First-principles data

The reaction O-Al(iBu)2* → O-AlH(iBu)* + Me2C=CH2 (β-hydride elimination; following O-H* + Al(iBu)3 → O-Al(iBu)2* + isobutane; the grafted Al is bonded to one O and one OH of the surface) on α-cristobalite SiO2(101) with 4.9 single silanols per nm² (1.63 nm² cell) was studied in r2SCAN+rVV10, where its post-reaction bond distance R(Al-H) of the newly formed bond equals 1.59 Å.